Calculated properties

compound, symmetry, system, functional, remark, result
tetragonal AgAuCa₆Sn₄, #139, -, DFT-HSE06, -, volume 27 Å³/atom
orthorhombic CoCuTi, #63, -, DFT-HSE06, without LO-TO splitting, top optical phonon 312 cm-1
monoclinic ordered GeS₀.₈Te₀.₂, #12, -, optB88-vdW, doubtful: it includes the strain energy of another functional's geometry, energy of formation -0.3 eV/atom
monoclinic CuKMgS₂, #13, at a pressure of 3 GPa, PET-OMat-S+D3(BJ) (machine-learned potential), -, lowest optical phonon at the zone centre (negative if imaginary) 47.52 cm⁻¹
cubic Ir₃Nb, #221, "uniaxially strained by +3% along [111], zero transverse strain", PET-OMAD-S (machine-learned potential), -, "energy relative to the unstrained cell 24.07 meV/atom; uniaxial stress, positive in tension 16.93 GPa"
YOs2Al2B, P4/mmm, -, optB88-vdW, -, density of states within about 0.2 eV of the Fermi level 0.380 states/eV per atom
tetragonal PbSe₄Sr₄Te, #87, -, DFT-r2SCAN, -, energy of formation -2.0 eV/atom
tetragonal GaPt₄Sn, #123, -, MACE-MPA-0 (machine-learned potential), -, bulk modulus 150 GPa